First-principles data

## InGaZnO₄ in a low-density amorphous state at 4.75 g/cm³, O atom (bonded to 1 In, 1 Ga and 1 Zn; 2.50 Å from the defect) at an O vacancy (charge 0; the missing O was bonded to 2 In and 1 Ga; nearest metals Ga at 1.9 Å, In at 1.9 Å, In at 2.4 Å, Zn at 3.3 Å and Zn at 3.4 Å)
HSE06 on r²SCAN geometries results
remark: such values missed their lab check; a learned potential made the glass; the structure isn't a minimum in HSE06
quadrupole coupling C_Q of ¹⁷O: 5.08 MHz